DFT results

| Crystal | Space group | Case | Method | Remark | Result |
|---|---|---|---|---|---|
| Ti4Mo3 | - | (10-11) film, about 11 Å thick ({433} on the underlying cubic axes), with Ta for the outermost Ti | DFT-PBEsol | - | DOS near EF (about ±0.2 eV) 1.512 states/eV per atom |
| MoNb7 | I4/mmm | - | hybrid DFT (HSE06) | - | DOS near EF (about ±0.2 eV) 1.062 states/eV per atom |
| AgGaMgPt | F-43m | (110)-oriented surface, 11.1 Å thick layer | HISS | - | DOS near EF (about ±0.2 eV) 0.260 states/eV per atom |
| Mn3Ni | I4/mmm | (100) surface, 8.7 Å film | DFT-PBEsol | doubtful | DOS near EF (about ±0.2 eV) 1.104 states/eV per atom; spin polarization ratio near the Fermi energy -20.33 %; max. atomic spin moment ms 2.781 μ_B |
| SeSiU | I4/mmm | (100)-oriented surface, 7.7 Å thick layer | DFT-PBEsol | - | DOS near EF (about ±0.2 eV) 1.929 states/eV per atom; spin polarization ratio near the Fermi energy 79.30 %; max. atomic spin moment ms 1.927 μ_B |
| IrNi2Sb6 | P-31m | (11-20)-oriented surface, 13.3 Å thick layer | vdW-DF-cx | - | DOS near EF (about ±0.2 eV) 0.458 states/eV per atom |
| CuGa4Y5 | P4/mmm | (101)-oriented surface, 13.7 Å thick layer | r2SCAN+SOC | - | DOS near EF (about ±0.2 eV) 0.597 states/eV per atom |
| Ti3W2Zn | P4/mmm | (110) surface, 9.0 Å film | hybrid DFT (HSE06) | - | DOS near EF (about ±0.2 eV) 0.864 states/eV per atom |
| Pt3Rh | Pm-3m | (111)-oriented surface, 6.7 Å thick layer | DFT (r2SCAN) | - | DOS near EF (about ±0.2 eV) 2.108 states/eV per atom |
| Au2BiSn | P-6m2 | (11-20)-oriented surface, 6.7 Å thick layer | DFT (r2SCAN) | - | DOS near EF (about ±0.2 eV) 0.462 states/eV per atom |
| GaRh3 | Pmmn | (100)-oriented surface, 4.4 Å thick layer | r2SCAN+SOC | doubtful | DOS near EF (about ±0.2 eV) 0.961 states/eV per atom |
| ordered Zr0.25Ti0.75N | I4/mmm | (100)-oriented surface, 10.8 Å thick layer | DFT (r2SCAN) | - | DOS near EF (about ±0.2 eV) 0.410 states/eV per atom |
| TiTe (titanium monotelluride) | P4/nmm | freestanding sheet, 3 layers thick | HISS | - | DOS near EF (about ±0.2 eV) 0.399 states/eV per atom |
| BaGa3Ni | I4mm | (100)-oriented surface, 11.0 Å thick layer | GAM | - | DOS near EF (about ±0.2 eV) 0.740 states/eV per atom |
| AuPd2Zr | I4/mmm | (100)-oriented surface, 6.0 Å thick layer | DFT (r2SCAN) | - | DOS near EF (about ±0.2 eV) 0.859 states/eV per atom |
| In2PdZr | Cmcm | - | r2SCAN+SOC | - | DOS near EF (about ±0.2 eV) 0.548 states/eV per atom |
| NTiZr | C2/m | (001)-oriented surface, 19.7 Å thick layer | DFT-PBEsol | - | DOS near EF (about ±0.2 eV) 0.898 states/eV per atom |
| UCu2Si2 | I4/mmm | (100) surface, 3.9 Å film | hybrid DFT (HSE06) | - | DOS near EF (about ±0.2 eV) 0.372 states/eV per atom; spin polarization ratio near the Fermi energy 50.40 % |
| BaInSr | F-43m | (110)-oriented surface, 8.6 Å thick layer | DFT-PBEsol | - | DOS near EF (about ±0.2 eV) 1.524 states/eV per atom |
| Sc4GaAlN2 | P-6m2 | (11-20) surface, 8.0 Å film | hybrid DFT (HSE06) | - | DOS near EF (about ±0.2 eV) 0.450 states/eV per atom |
| Co2Pt2Ni3 | I4/mmm | (101) surface, 7.8 Å film | DFT-PBEsol | - | DOS near EF (about ±0.2 eV) 1.425 states/eV per atom; spin polarization ratio near the Fermi energy -61.43 %; max. atomic spin moment ms 1.946 μ_B |
| BaGe3Zn | I4mm | (100)-oriented surface, 9.4 Å thick layer | BLYP | doubtful | DOS near EF (about ±0.2 eV) 0.416 states/eV per atom |
| HfSbTi2 | - | slab model of the (001) surface, about 8 Å thick, orientation given in the ordered crystal's axes, with zirconium in place of the outermost titanium | DFT-PBEsol | - | DOS near EF (about ±0.2 eV) 1.274 states/eV per atom; spin polarization ratio near the Fermi energy 1.40 %; max. atomic spin moment ms 0.191 μ_B |
| Ca4Au2Ge | R-3m | (10-11) surface, 12.9 Å film | v2-sregTM | - | DOS near EF (about ±0.2 eV) 0.438 states/eV per atom |
| Mo8NbW2 | C2/m | (100)-oriented surface, 5.6 Å thick layer | DFT-PBEsol | - | DOS near EF (about ±0.2 eV) 1.069 states/eV per atom |
| Mn3Fe2Co2 | R-3m | (11-20) surface, 3.6 Å film | HISS | - | DOS near EF (about ±0.2 eV) 0.209 states/eV per atom; spin polarization ratio near the Fermi energy -1.93 %; max. atomic spin moment ms 4.134 μ_B |
| TiNb3C2As2 | P3m1 | (11-20) surface, 8.2 Å film | BEEF-vdW | - | DOS near EF (about ±0.2 eV) 0.569 states/eV per atom |
| V3AsN | Cmcm | - | vdW-DF3-opt1 | - | DOS near EF (about ±0.2 eV) 0.904 states/eV per atom |
| CrB2 (chromium diboride) | R-3m | (11-20)-oriented surface, 8.7 Å thick layer | DFT (r2SCAN) | - | DOS near EF (about ±0.2 eV) 0.286 states/eV per atom; spin polarization ratio near the Fermi energy 25.31 %; max. atomic spin moment ms 1.775 μ_B |
| La2Rh2Zn | C2/c | (001) surface, 3.8 Å film | hybrid DFT (HSE06) | - | DOS near EF (about ±0.2 eV) 0.510 states/eV per atom |
| In4AlN3P2 | R3m | - | DFT-PBEsol | - | DOS near EF (about ±0.2 eV) 0.070 states/eV per atom |
| BiIn2Te | Cmcm | - | hybrid DFT (HSE06) | - | DOS near EF (about ±0.2 eV) 0.263 states/eV per atom |